Calculated properties

1. gas-phase reaction TiCpBr3 → TiCpBr2 + Br: PBE0-D3(BJ) Ti-Br distance to the leaving ligand in the reactant 2.368 Å, total Wiberg-Mayer bond order to the leaving ligand 1.00, relaxed force constant of the bond that breaks 178 N/m, Bader charge on the leaving ligand in the reactant -0.54 e, electronic dissociation energy to unrelaxed fragments 338 kJ/mol